First-principles data

BiU₃N₄ (P4/mmm) by r2SCAN → number of 5f electrons per uranium atom in filled states 2.7, normalized first moment of the occupied U 5f projected density of states about E_F -1.70 eV, number of 2p electrons per nitrogen atom in filled states 3.6, normalized first moment of the occupied N 2p projected density of states about E_F -3.76 eV
TaMo (Pm-3m) by r2SCAN → total DOS at the Fermi energy calculated with SOC 0.58 per eV per atom
Ti₄MnRh (P4/mmm) by r2SCAN → volume-normalized absorption cross section of a small nanosphere in water (400–700 nm) 12 μm²/μm³, volume-normalized absorption cross section of a small nanosphere in water (700–1350 nm) 4.5 μm²/μm³
NaCrSi₂O₆ pyroxene by r2SCAN+U → Bader volume averaged over Na sites 7.7 Å3, Bader volume averaged over Cr sites 7.7 Å3, Bader volume averaged over Si sites 2.7 Å3, Bader volume averaged over O sites 14.0 Å3